{"compound": "rhombohedral KNdS2 (potassium neodymium sulfide)", "space_group": "R-3m, No. 166", "system": "K interstitial (K_{i}), under the most favorable growth conditions for the defect", "method": "r2SCAN+rVV10 with HSE06 band edges", "E_form (E_F at midgap) [eV]": 0.46}